tetragonal (P42/nmc) Hf0.5Zr0.5O2 co-doped with Gd on 6.25% and Sc on 6.25% of the cation sites, with compensating vacancies on 3.12% of the O sites, fully relaxed, single Hf14Zr14Gd2Sc2O62 SQS; r²SCAN+rVV10 (remark: the tetragonal cell is distorted, and is tetragonal only on average); average Born effective charge of Gd: 4.02 e; average Born effective charge of Hf: 5.22 e; average Born effective charge of Zr: 5.35 e; average Born effective charge of Sc: 3.95 e; average Born effective charge of O: -2.64 e
tetragonal (P42/nmc) ZrO2 with Gd on 6.25% of the cation sites, Ti on 3.12% of the cation sites and compensating vacancies on 1.56% of the O sites, stress-free, one quasi-random Zr29Gd2TiO63 cell; r²SCAN+rVV10; average Born effective charge of Gd: 4.09 e; average Born effective charge of Zr: 5.42 e; average Born effective charge of Ti: 4.93 e; average Born effective charge of O: -2.70 e
O-deficient, Gd-doped monoclinic ZrO2 (P21/c), 12.5% of cation sites holding Gd and 3.12% of O sites empty for charge neutrality, fully relaxed, single Zr28Gd4O62 SQS; r²SCAN+rVV10; average Born effective charge of Gd: 4.01 e; average Born effective charge of Zr: 5.24 e; average Born effective charge of O: -2.62 e
tetragonal (P42/nmc) phase of HfO2 doped with Gd on 6.25% of cation sites, with 1.56% of the O sites vacant for charge compensation, epitaxial constraint: polar phase (111), biaxial strain +3%, orientation of lowest energy for this phase, 1 SQS, Hf30Gd2O63; r²SCAN+rVV10 (remark: the tetragonal cell is distorted, and is tetragonal only on average); average Born effective charge of Gd: 3.99 e; average Born effective charge of Hf: 5.15 e; average Born effective charge of O: -2.58 e
tetragonal polymorph of Hf0.5Zr0.5O2 (P42/nmc) with 12.5% of its cation sites taken by Gd and 12.5% by Ta, fully relaxed, single Hf12Zr12Gd4Ta4O64 SQS; r²SCAN+rVV10 (remark: the tetragonal cell is distorted, and is tetragonal only on average); average Born effective charge of Gd: 4.09 e; average Born effective charge of Hf: 5.33 e; average Born effective charge of Zr: 5.42 e; average Born effective charge of Ta: 6.04 e; average Born effective charge of O: -2.65 e
orthorhombic Pca2_1 ZrO2 with Gd and Si on 6.25% and 3.12% of the cation sites and compensating V_O on 1.56% of the O sites, fully relaxed, single Zr29Gd2SiO63 SQS; r²SCAN+rVV10; average Born effective charge of Gd: 4.08 e; average Born effective charge of Zr: 5.34 e; average Born effective charge of Si: 3.85 e; average Born effective charge of O: -2.65 e
Gd-substituted polar orthorhombic HfO2 with Gd on 12.5% of cation sites and 3.12% of the O sites vacant to compensate it, fully relaxed, single Hf28Gd4O62 SQS; r²SCAN+rVV10; average Born effective charge of Gd: 4.00 e; average Born effective charge of Hf: 5.14 e; average Born effective charge of O: -2.58 e
monoclinic (P21/c) HfO2 with Gd on 3.12% of the cation sites and F on 1.56% of the anion sites, stress-free, one quasi-random Hf31GdO63F cell; r²SCAN+rVV10; average Born effective charge of Gd: 3.97 e; average Born effective charge of Hf: 5.13 e; average Born effective charge of O: -2.56 e; average Born effective charge of F: -1.53 e
tetragonal (P42/nmc) phase of ZrO2 doped with Gd on 6.25% of cation sites, with 1.56% of the O sites vacant for charge compensation, epitaxial constraint: polar phase (111), biaxial strain -3%, orientation of lowest energy for this phase, 1 SQS, Zr30Gd2O63; r²SCAN+rVV10 (remark: the tetragonal cell is distorted, and is tetragonal only on average); average Born effective charge of Gd: 4.05 e; average Born effective charge of Zr: 5.29 e; average Born effective charge of O: -2.65 e
Gd-substituted polar orthorhombic Hf0.5Zr0.5O2 with Gd on 12.5% of cation sites and 3.12% of the O sites vacant to compensate it, fully relaxed, single Hf14Zr14Gd4O62 SQS; r²SCAN+rVV10; average Born effective charge of Gd: 4.01 e; average Born effective charge of Hf: 5.17 e; average Born effective charge of Zr: 5.28 e; average Born effective charge of O: -2.62 e
monoclinic ZrO2 (P21/c) alloyed with Gd and Nb at 3.12% and 3.12% of the metal sites, respectively, fully relaxed, single Zr30GdNbO64 SQS; r²SCAN+rVV10; average Born effective charge of Gd: 4.02 e; average Born effective charge of Zr: 5.32 e; average Born effective charge of Nb: 6.25 e; average Born effective charge of O: -2.65 e
m-HfO2 (space group P21/c) with substitutional Gd at 12.5% and Ce at 6.25% of cation sites plus charge-compensating vacancies at 3.12% of O sites, fully relaxed, single Hf26Gd4Ce2O62 SQS; r²SCAN+rVV10; average Born effective charge of Gd: 3.99 e; average Born effective charge of Hf: 5.11 e; average Born effective charge of Ce: 5.29 e; average Born effective charge of O: -2.57 e
monoclinic (P21/c) ZrO2 with Gd on 6.25% of the cation sites, Ce on 3.12% of the cation sites and compensating vacancies on 1.56% of the O sites, stress-free, one quasi-random Zr29Gd2CeO63 cell; r²SCAN+rVV10; average Born effective charge of Gd: 4.02 e; average Born effective charge of Zr: 5.29 e; average Born effective charge of Ce: 5.47 e; average Born effective charge of O: -2.65 e
orthorhombic Pca2_1 Hf0.5Zr0.5O2 with Gd and Ti on 12.5% and 6.25% of the cation sites and compensating V_O on 3.12% of the O sites, fully relaxed, single Hf13Zr13Gd4Ti2O62 SQS; r²SCAN+rVV10 (remark: the polar phase is strongly distorted); average Born effective charge of Gd: 4.08 e; average Born effective charge of Hf: 5.23 e; average Born effective charge of Zr: 5.28 e; average Born effective charge of Ti: 4.87 e; average Born effective charge of O: -2.63 e
Gd-substituted polar orthorhombic ZrO2 with Gd on 12.5% of cation sites and 3.12% of the O sites vacant to compensate it, (111) film, εxx = εyy = +2%, single SQS cell (Zr28Gd4O62); r²SCAN+rVV10 (remark: the polar phase is strongly distorted; a more distorted form of the stress-free polar phase is lower); average Born effective charge of Gd: 4.04 e; average Born effective charge of Zr: 5.30 e; average Born effective charge of O: -2.66 e
O-deficient, Gd-doped monoclinic ZrO2 (P21/c), 18.8% of cation sites holding Gd and 4.69% of O sites empty for charge neutrality, fully relaxed, single Zr26Gd6O61 SQS; r²SCAN+rVV10; average Born effective charge of Gd: 3.97 e; average Born effective charge of Zr: 5.21 e; average Born effective charge of O: -2.61 e
polar orthorhombic (Pca21) Hf0.5Zr0.5O2 with Gd on 6.25% of the cation sites and compensating vacancies on 1.56% of the O sites, (001) film at -1% biaxial strain, one quasi-random Hf15Zr15Gd2O63 cell; r²SCAN+rVV10; average Born effective charge of Gd: 4.05 e; average Born effective charge of Hf: 5.22 e; average Born effective charge of Zr: 5.30 e; average Born effective charge of O: -2.63 e
monoclinic (P21/c) HfO2 with Gd on 12.5% of the cation sites, Ge on 6.25% of the cation sites and compensating vacancies on 3.12% of the O sites, stress-free, one quasi-random Hf26Gd4Ge2O62 cell; r²SCAN+rVV10 (remark: a more distorted form of the stress-free monoclinic phase is lower); average Born effective charge of Gd: 3.94 e; average Born effective charge of Hf: 5.04 e; average Born effective charge of Ge: 4.36 e; average Born effective charge of O: -2.51 e
polar orthorhombic (Pca21) Hf0.5Zr0.5O2 with Gd on 6.25% of the cation sites and Ta on 6.25% of the cation sites, stress-free, one quasi-random Hf14Zr14Gd2Ta2O64 cell; r²SCAN+rVV10; average Born effective charge of Gd: 4.06 e; average Born effective charge of Hf: 5.26 e; average Born effective charge of Zr: 5.35 e; average Born effective charge of Ta: 6.24 e; average Born effective charge of O: -2.64 e
tetragonal (P42/nmc) ZrO2 co-doped with Gd on 12.5% and Ce on 6.25% of the cation sites, with compensating vacancies on 3.12% of the O sites, fully relaxed, single Zr26Gd4Ce2O62 SQS; r²SCAN+rVV10 (remark: the tetragonal cell is distorted, and is tetragonal only on average); average Born effective charge of Gd: 4.06 e; average Born effective charge of Zr: 5.42 e; average Born effective charge of Ce: 5.29 e; average Born effective charge of O: -2.70 e
tetragonal polymorph of ZrO2 (P42/nmc) with 12.5% of its cation sites taken by Gd and 12.5% by Ta, fully relaxed, single Zr24Gd4Ta4O64 SQS; r²SCAN+rVV10; average Born effective charge of Gd: 4.11 e; average Born effective charge of Zr: 5.46 e; average Born effective charge of Ta: 6.05 e; average Born effective charge of O: -2.68 e
Gd-substituted polar orthorhombic HfO2 with Gd on 12.5% of cation sites and 3.12% of the O sites vacant to compensate it, (001) film, εxx = εyy = -2%, single SQS cell (Hf28Gd4O62); r²SCAN+rVV10; average Born effective charge of Gd: 4.01 e; average Born effective charge of Hf: 5.15 e; average Born effective charge of O: -2.58 e
tetragonal (P42/nmc) HfO2 co-doped with Gd on 12.5% and Si on 6.25% of the cation sites, with compensating vacancies on 3.12% of the O sites, fully relaxed, single Hf26Gd4Si2O62 SQS; r²SCAN+rVV10 (remark: the tetragonal cell is distorted, and is tetragonal only on average); average Born effective charge of Gd: 4.00 e; average Born effective charge of Hf: 5.17 e; average Born effective charge of Si: 3.76 e; average Born effective charge of O: -2.55 e
tetragonal (P42/nmc) HfO2 co-doped with Gd on 6.25% and Si on 3.12% of the cation sites, with compensating vacancies on 1.56% of the O sites, fully relaxed, single Hf29Gd2SiO63 SQS; r²SCAN+rVV10 (remark: the tetragonal cell is distorted, and is tetragonal only on average; the cell is held, and may deform if free; the atoms moved further after the cell was relaxed, which leaves some stress); average Born effective charge of Gd: 4.04 e; average Born effective charge of Hf: 5.21 e; average Born effective charge of Si: 3.74 e; average Born effective charge of O: -2.59 e